First-principles data

r2SCAN gives interstitial Zn near the interface of amorphous Al2O3 on amorphous InGaZn4O7 (0.7 Å into the amorphous Al2O3 from interface 1, bonded to 4 O at charge +2, Fermi level at the VBM of amorphous InGaZn4O7, against hcp Zn) (remark: one site in one model; includes a wider rearrangement of the stack; not converged with the cell's size; not checked against measurements) a formation energy of the +2 charge state of -3.51 eV. LAK on r2SCAN geometries gives an O atom (bonded to 2 Ga and 1 Zn; 3.56 Å from the defect) at interstitial H (charge +1; as a hydroxyl; nearest metals Ga at 2.4 Å, Zn at 2.6 Å, In at 3.0 Å, Ga at 3.1 Å and Zn at 3.3 Å) in amorphous phase of In-Ga-Zn-O with 1:3:2 cation stoichiometry (remark: such values missed their lab check; a learned potential made the glass) a C_Q (e²qQ/h) of ¹⁷O of 5.21 MHz. r2SCAN gives an O atom (bonded to 3 In and 1 Zn; 3.34 Å from the defect) at interstitial H (charge -1; as a hydroxyl; nearest metals Zn at 2.4 Å, Zn at 2.4 Å, In at 2.6 Å, In at 2.7 Å and Zn at 2.7 Å) in amorphous In-Zn-O with In:Zn = 1:2 (remark: such values missed their lab check; a learned potential made the glass; it may ionize in a larger cell; metals trap two of the electrons, and in HSE06 such forms are almost never as stable as charge +1; includes a lasting rearrangement of the glass) a C_Q (e²qQ/h) of ¹⁷O of 2.01 MHz and an asymmetry parameter of the nuclear quadrupole interaction of 0.78. LC-ωPBE-D3(BJ)/SMD//B3LYP-D4 gives the Sn-O bond-breaking step in wet etching of a tin-oxo resist by aqueous HCl (cluster model Sn(CH3)(OH)2-OSn(OH)2CH3) (3 further explicit waters, etchant at 1 mol/L, its parts already together, a path on which the metal first binds the new group) (remark: this method missed its lab check; includes the metal's uptake of water; the metal may hold too few waters; forms with a further bridge, which can be much lower, were left out) a relative Gibbs energy of the pre-reactive complex (25 °C, separated reactants as zero) of -45.3 kJ/mol and a relative Gibbs energy of TS1 (Sn-Cl formation, 25 °C, separated reactants taken as zero) of -28.9 kJ/mol. PBEsol on HSE06 geometries gives the Ba_{Hf}-F_{O} complex in monoclinic hafnium oxide [P21/c] (charge 0, spin 1/2, on the O site with 3 Hf at a mean 2.08 Å, about C1 symmetry, nucleus: Hf with 7 O at 1.98 to 2.36 Å, 2.27 Å from the atom with the most spin) (remark: this charge is never the stable one) a Voronoi atomic spin population ρ of -0.009 electrons. r2SCAN gives the C_{Si}-F_{O} complex in quartz (silica) [P3221] (net spin 0 μB at charge +1 and 1 μB at charge 0, in a metastable form at charge +1) (remark: it has rearranged away from the named sites; such values missed their lab check) a Franck–Condon relaxation energy in charge state +1 after a vertical transition from charge state 0 of 2.52 eV, a Huang–Rhys factor for lattice relaxation after the charge-state change 0 → +1, evaluated in charge state +1 of 39, an effective mode energy in charge state +1, one-dimensional +1/0 configuration coordinate of 60 meV, a Franck–Condon relaxation energy in charge state 0 after a vertical transition from charge state +1 of 1.96 eV, a Huang–Rhys factor for lattice relaxation after the charge-state change +1 → 0, evaluated in charge state 0 of 27 and an effective mode energy in charge state 0, one-dimensional +1/0 configuration coordinate of 68 meV. PBEsol ΔSCF on r2SCAN+rVV10 geometries gives an N atom (in C4H12NSi; bonded to 2 C and Si, and to Ta of the surface) of reacted SiMe3(NMe2) (split into C4H12NSi (on Ta), CH2 (on Ta) and H (on Ta)) on bare θ-TaN(0001), ending in Ta (coverage 1.12 per nm²) (remark: its lab check passed, but had no case like this; the surface is metastable, as it has a lower form; other products may be lower) a N 1s core-level binding energy relative to E_F (calibrated against one experimental peak) of 399.19 eV and a ΔBE(N 1s) vs. the substrate peak of 0.97 eV. G0W0@ωB97X-D3(BJ)//ωB97X-D3(BJ) gives gaseous toluene (remark: not checked against measurements) an ionization energy of occupied level 13, counted from the highest, degenerate levels grouped of 22.1 eV, an ionization energy of occupied level 14, counted from the highest, degenerate levels grouped of 23.3 eV, an ionization energy of occupied level 15, counted from the highest, degenerate levels grouped of 24.3 eV and an ionization energy of occupied level 16, counted from the highest, degenerate levels grouped of 26.4 eV.